| formula | space group | system | theory | remark | result |
|---|---|---|---|---|---|
| hexagonal Ta4Al3 | P6/mmm | point defect Hf_Ta (8-fold site), 1/16 substitution | r2SCAN+D3(BJ)+SOC | doubtful: it includes the strain energy of another functional's geometry | substitution energy E_sub 0.00 eV |
| ScMnFe2C | P4/mmm | - | r2SCAN | doubtful | orbital magnetic moment of the most magnetic element 0.004 μ_B |
| rhombohedral CdGaSbTe | R3m | - | HSE06 | - | enthalpy of formation -0.37 eV atom⁻¹ |
| Zr5ZnSn3 | P63/mcm | Hg substituting for Zn, 1 in 4 | PBEsol | - | density of states within about 0.4 eV of the Fermi energy 0.722 states/eV per atom |
| orthorhombic CsNa2H2F | Immm | (010) face, 9.2-Å-thick slab | r2SCAN+rVV10 | - | specific surface energy 0.31 J/m² |
| hexagonal Ca3MnGa3Ge2 | P-62m | (10-10) face, 18.1-Å-thick slab | HSE06 | - | calculated band gap 0.00 eV |
| hexagonal V4C2PS | P-6m2 | neutral point defect S_C, supercell size: 32 atoms | r2SCAN-L | - | density of states within about 0.4 eV of the Fermi energy 0.666 states/eV per atom |
| tetragonal Rb2TeBr6 | I4/m | - | HSE06 | - | a-axis lattice constant 7.724 Å; length of lattice vector c 11.19 Å; crystal density 3.869 g/cm³; ⟨dNN⟩ 2.913 Å; shortest nearest-neighbor distance 2.700 Å |
| rhombohedral Sc4RhPd2Au | R-3m | neutral point defect V_Rh, supercell size: 32 atoms | HSE06 | - | density of states within about 0.4 eV of the Fermi energy 0.489 states/eV per atom |
| BaMnPtO6 | P312 | (11-20) surface, 10.2 Å film | HSE06 | - | magnetization M 0.11 Bohr magnetons per atom |
| RbLiGeF6 | P312 | (11-20) surface, 10.4 Å film | r2SCAN+D3(BJ) | - | VBM depth below vacuum 7.19 eV |
| monoclinic VSnS4 | P21/c | (001) face, 12.4-Å-thick slab | PBEsol | - | density of states within about 0.2 eV of the Fermi energy 0.364 states/eV per atom; spin polarization near the Fermi level 22.52 %; max. atomic spin moment ms 1.450 μ_B |
| cubic K2MnH6 | Fm-3m | - | PBEsol | doubtful | hole effective mass mh* harmonically averaged over directions 2.932 mₑ |
| YbAl3 | - | (311) film, thickness ~8 Å, Ga replacing the outermost Al atoms | PBEsol | - | calculated band gap 0.00 eV |
| tetragonal Ti2Pd3Ag | P4mm | point defect Cd_Ag, 1/4 substitution | LDA | - | density of states within about 0.4 eV of the Fermi energy 0.598 states/eV per atom |
| rhombohedral TiTa2Nb3C3 | R3 | - | HSE06 | - | density of states within about 0.4 eV of the Fermi energy 0.392 states/eV per atom |